{"formula": "clean Mo(110) compared with amorphous Ta2O5 with an OH density of 4.7 nm⁻²", "case": "initial uptake of MoCl5 after the inhibitor aniline (100 Pa; a full layer wherever it stays), gas-phase precursor at a pressure of 10 Pa", "xc": "transition-state theory on r2SCAN+rVV10 (no better than guessing on published processes)", "remark": "this method missed its lab check on sticking probabilities; first steps on ideal surfaces, not a film's selectivity; one patch of a glass that a learned potential made; the limits are for a further step that takes 1 s or no time; the slab has a lower form; this approach missed its lab check on selectivity; uptake on Ta2O5 is rough", "lower bound on the base-10 logarithm of the uptake rate on Mo(110) relative to Ta2O5 at 250 °C": 2.8, "lower bound on the base-10 logarithm of the uptake rate on Mo(110) relative to Ta2O5 at 400 °C": 1.3, "lower bound on the base-10 logarithm of the uptake rate on Mo(110) relative to Ta2O5 at 550 °C": 0.8, "orders of magnitude by which uptake on Mo(110) is faster than on Ta2O5 at 250 °C, upper limit": 11.4, "orders of magnitude by which uptake on Mo(110) is faster than on Ta2O5 at 400 °C, upper limit": 12.7, "orders of magnitude by which uptake on Mo(110) is faster than on Ta2O5 at 550 °C, upper limit": 13.4}
{"formula": "Si(001)-(2×1):H surface (termination intact outside the sites involved)", "case": "band of the rock of GeH3 bonded to Ge (4 modes per cell) at the reacting site after the step Ge2H6(g) → GeH3* + GeH3* (at neighbouring atoms of two dimers in one row (bare Ge and bare Ge)), A_cell = 2.4 nm²", "xc": "GGA-PBEsol", "remark": "not checked against measurements; the product may have lower forms; rough, from few k-points", "total in-plane IR intensity per cell (both components added) [km/mol]": 11}
{"formula": "isolated neutral Cd–Pt diatomic system", "case": "ΔE = E_pair − ΣE_atom, lowest electronic state identified", "xc": "scalar-relativistic ωB97M-V", "remark": "not checked against measurements; lacks spin-orbit coupling, which matters here", "E_int at R = 1.8 Å [eV]": 7.596, "E_int at R = 2 Å [eV]": 1.806, "E_int at R = 2.2 Å [eV]": -0.415, "E_int at R = 2.4 Å [eV]": -1.067}
{"formula": "amorphous oxide with a metal composition of In:Ga:Zn = 10:1:1", "case": "hydroxyl's H at interstitial H (charge -1; with two electrons trapped on metals)", "xc": "r²SCAN", "remark": "such values missed their lab check, which had only other elements; a learned potential made the glass; most sites may ionize in a larger cell; some sites aren't minima in HSE06; most sites include a lasting rearrangement of the glass; most sites are probably less stable than at charge +1", "size of the quadrupole coupling C_Q of ²H (mean over the 7 sites where its O is bonded to 3 In) [MHz]": 0.259}
{"formula": "SiH3N(CH3)2 + SiH2Cl2 → SiH3SiHCl2 + HN(CH3)2 (silylation, gas phase)", "xc": "ωB97X-D3(BJ)", "R_Si–N (reacting bond in reactant 1) [angstrom]": 1.72, "MBO(Si–N) for the reacting bond in the first reactant": 1.11, "Hirshfeld partial charge on the Si atom of the first reactant [e]": 0.34, "reacting H-Si bond distance in reactant 2 [angstrom]": 1.47, "H–Si Mayer bond order in the second reactant (reacting bond)": 0.94}
{"formula": "gaseous Zr(OH)(OMe)3", "xc": "PBE0-D3(BJ)", "shortest Zr–O bond distance between the central atom and a ligand [angstrom]": 1.922, "maximum Zr-O distance between the central atom and its ligands [angstrom]": 1.933, "central Zr atomic charge from intrinsic atomic orbitals [e]": 1.63, "net Bader charge on the Zr center [e]": 2.67}
{"formula": "GaAs", "case": "Mo_Ga defect", "measured": "GaAs (F-43m): defect level below the conduction band 0.806 eV (for Mo, acceptor, substitutional, Ga site uncertain, luminescence)", "xc": "DD-RSH-CAM", "remark": "spin-orbit coupling matters here, and is left out; less sure for a partly filled d or f shell", "transition level ε(0/+) measured from the VBM [eV]": 0.88, "transition level ε(0/+) measured down from the CBM [eV]": 0.69, "transition level ε(-/0) measured from the VBM [eV]": 1.26, "transition level ε(-/0) measured down from the CBM [eV]": 0.31}
{"formula": "monoclinic HfO2", "case": "H_i–N_i pair, charge +2, atom: O with 1 N at 1.44 Å and 3 Hf at 2.21 to 2.39 Å, 1.4 Å from the defect", "xc": "PBEsol ΔSCF on r2SCAN geometries", "remark": "such values missed their lab check", "O 1s XPS chemical shift vs. the equivalent site in the defect-free crystal [eV]": 3.15, "O 1s XPS chemical shift vs. the mean of all oxygen sites in the defect-free crystal [eV]": 2.92}
{"formula": "gas-phase dissociative ionization e⁻ + InMe3(py) → InMe3⁺ + pyridine + 2 e⁻", "case": "py: pyridine", "xc": "PBE0-D3(BJ)//ωB97X-D3(BJ)", "remark": "not checked against measurements", "thermodynamic threshold (T = 0 K) [eV]": 8.60}
{"formula": "SiO2/4H-SiC (polar faces)", "case": "interstitial C (charge +2; 1.9 Å into the amorphous SiO2 from the interface at the C face (000-1) of 4H-SiC; nearest its centre are C at 0.0 Å, O at 1.3 Å and O at 1.3 Å) in a stack", "xc": "PBEsol on HSE06 geometries", "remark": "atoms' shifts narrowly missed their lab check; one small model of the interface", "defect-induced initial-state ΔE_B(O 1s) for one atom at a distance of 2.8 Å from the defect center [eV]": 1.53, "defect-induced initial-state ΔE_B(C 1s) for one atom at a distance of 2.9 Å from the defect center [eV]": 1.88, "defect-induced initial-state ΔE_B(C 1s) for one atom at a distance of 3.0 Å from the defect center [eV]": 1.13, "defect-induced initial-state ΔE_B(Si 2p) for one atom at a distance of 3.3 Å from the defect center [eV]": 1.29, "defect-induced initial-state ΔE_B(C 1s) for one atom at a distance of 3.5 Å from the defect center [eV]": 1.34, "defect-induced ΔE_B(O 1s) (initial state, one atom 3.5 Å from the defect center, lower of 2 distinct values there) [eV]": 1.30}
{"formula": "BH3(ads) on a-SiO2, OH site density 4.1 /nm²", "case": "0.69 intact molecules per nm²", "xc": "r2SCAN+rVV10", "remark": "this method missed its lab check; one small patch, and a learned potential made the glass; counts from the monomer, though the vapour can be largely dimers; the surface is metastable, as it has a lower form; at best metastable, as a reacted form is lower in r2SCAN+rVV10", "E_ads (negative for stable adsorption) [eV]": -1.03}
{"formula": "gas-phase reaction Mo(C2H4)(CO)3⁻ → Mo(CO)3⁻ + C2H4", "xc": "ωB97M-V//ωB97X-D3(BJ)", "remark": "not checked against measurements", "fragmentation energy at 0 K [eV]": 1.62}
{"formula": "Al-doped rutile TiO2 with 2 Al replacing Ti and 1 O vacancy per 16 formula units", "case": "lowest arrangement found, (110) film at 0% biaxial strain, space group Fmm2", "xc": "HSE06 on r2SCAN+rVV10 geometries", "remark": "not checked against measurements; for one orientation of the dopants", "calculated band gap E_g [eV]": 3.51}
{"formula": "amorphous InGaZnO4", "case": "In atom (with a share of the trapped electrons; neighbours O at 2.15, 2.16, 2.27 and 2.43 Å; nearest metal Zn at 2.94 Å; 1.88 Å from the defect) at an O vacancy (charge 0; the missing O was bonded to 1 In and 2 Zn; nearest metals Zn at 1.9 Å, In at 1.9 Å, Zn at 2.3 Å, Ga at 2.8 Å and Ga at 3.0 Å)", "xc": "r²SCAN", "remark": "such values missed their lab check, which had only other elements; a learned potential made the glass", "¹¹⁵In nuclear quadrupole coupling constant (C_Q) [MHz]": 180, "EFG tensor asymmetry": 0.65}
{"formula": "isolated neutral Kr–Ag diatomic system", "case": "lowest electronic state found, interaction energy divided by the bare nuclear Coulomb repulsion", "xc": "scalar-relativistic r2SCAN", "remark": "not checked against measurements", "V(r)/[Z₁Z₂e²/(4πε₀r)] at a separation of 2.2 Å": 0.000121, "V(r)/[Z₁Z₂e²/(4πε₀r)] at a separation of 2.4 Å": 5.86e-05, "V(r)/[Z₁Z₂e²/(4πε₀r)] at a separation of 2.6 Å": 2.72e-05, "V(r)/[Z₁Z₂e²/(4πε₀r)] at a separation of 2.8 Å": 1.12e-05, "V(r)/[Z₁Z₂e²/(4πε₀r)] at a separation of 3 Å": 3.1e-06}
{"formula": "C", "sg": "Fd-3m", "case": "Al on C's site, charge 0, spin 1/2, about C3v symmetry, nucleus: C with 3 C at 1.50 to 1.52 Å and 1 Al at 1.77 Å, 2.92 Å from the atom with the most spin, mean of 3 alike", "xc": "DD-PBE0 on HSE06 geometries", "A_iso(¹³C) [MHz]": 2.63, "dipolar ¹³C hyperfine coupling constant T (A∥ = a_iso + 2T) [MHz]": 4.52, "spin-up minus spin-down electron count in the atom's Voronoi cell [electrons]": 0.032}
{"formula": "solid Co(C14H20Si2) (C14H20Si2 has SMILES C[Si](C)(c1ccc[cH-]1)[Si](C)(C)[c-]1cccc1)", "case": "P21 molecular crystal, primitive cell of 2 formula units", "xc": "rev-vdW-DF2", "density ρ [g/cm^3]": 1.409, "unique-axis length [angstrom]": 10.221}
{"formula": "polar orthorhombic (Pca21) HfO2 with Al on 6.25% of the cation sites and compensating vacancies on 1.56% of the O sites, with the dopants filling adjacent cation planes in turn, normal to the polar phase's b axis", "case": "fully relaxed (zero stress), Hf30Al2O63 supercell, single ferroelectric domain, Voigt axes 1 ∥ long lattice vector and 3 ∥ P counted from fluorite", "xc": "r²SCAN", "remark": "not checked against measurements", "C44 [GPa]": 85, "C55 [GPa]": 63, "C66 [GPa]": 110}
{"formula": "a single Re adatom on W(110)", "xc": "GGA-PBEsol", "remark": "the same calculation in r2SCAN+rVV10 missed its lab check on metal adatoms", "adatom adsorption energy, E_ads = E(slab+atom) − E(slab) − E(atom) [eV]": -7.737}
{"formula": "a-In2O3", "case": "In atom (bonded to 6 O; 3.56 Å from the defect) at an O vacancy holding two H (charge +2; as one H on metal and a hydroxyl; the missing O was bonded to 4 In; nearest metals In at 1.9 Å, In at 2.2 Å, In at 2.3 Å, In at 2.5 Å and In at 3.7 Å)", "xc": "r²SCAN", "remark": "not checked against measurements; a learned potential made the glass; without the cell's charged background, about 0.2 eV higher per unit of positive charge; with the core hole its sign may differ", "initial-state In 1s core-level binding energy shift relative to the In average in the defect-free film [eV]": 0.02, "ΔE_B(In 1s, initial state) with respect to the same site in the defect-free cell [eV]": 0.03}
{"formula": "O diffusion along the coincidence interface of Cu(111) with N-terminated TiN(111)", "case": "matched at 4:3 surface cells, rotated by 30°, TiN strained by -2.4% and -2.4%", "xc": "RPBE", "remark": "the same calculation in r2SCAN missed its lab check; an idealized interface", "energy of O in the substitutional position above its ground-state configuration there [eV]": 0.00, "energy of O in the interstitial position above its ground-state configuration there [eV]": 0.29}
{"formula": "AlN", "case": "Sn_Al defect, spin-polarized, total moment 1 μB at charge state 0 and 0 μB at charge state -1", "xc": "r²SCAN", "remark": "one charge is never the lowest (negative U); such values missed their lab check", "PL FWHM (0 K, hole capture, initial charge -1) [eV]": 0.50}
{"formula": "clean ruthenium (0001) surface", "case": "tricarbonyl(trimethylenemethane)ruthenium adsorbed on a full inhibitor layer of iodoethane (bound by EtI → C2H4* + I* + ½ H2; 2.5 per nm²), less one molecule per cell,, slab cell with a surface area of 1.57 nm²", "xc": "transition-state theory on r2SCAN+rVV10", "remark": "not checked against measurements; the inhibitors move aside, over an unknown barrier; with estimated vibrations", "Arrhenius activation energy of molecular desorption at 250 °C [eV]": 3.49, "log10 of the attempt frequency for molecular desorption in s⁻¹ at 250 °C": 18.2, "log10 k_des (k_des in s⁻¹) for desorption of the intact molecule at 150 °C": -23.4, "log10 k_des (k_des in s⁻¹) for desorption of the intact molecule at 250 °C": -15.5, "log10 k_des (k_des in s⁻¹) for desorption of the intact molecule at 350 °C": -10.1}
{"formula": "RhHg2", "sg": "P4/mmm", "case": "r2SCAN structure", "xc": "HSE06 + Boltzmann transport with a constant mean free path", "remark": "the same calculation in r2SCAN missed its lab check", "apparent charge-carrier density from the modulus of the mean Hall constant at 295 K [×10²² cm⁻³]": 3.48, "295 K Hall mobility per nm of MFP [cm²/Vs]": 1.13}